First-principles data

crystal; symmetry; method; result
yttrium tantalum carbide Y2TaC2; C2/c; r2SCAN meta-GGA; average volume per atom 17.3 A^3/atom
silver zinc gallium sulfide AgZn2GaS4; I-4; r2SCAN meta-GGA; "calculated density 4.42 g/cm^3; formation energy ΔEcp relative to the most competing phases 22 meV per atom; crystal binding energy relative to isolated atoms 3.34 eV atom⁻¹"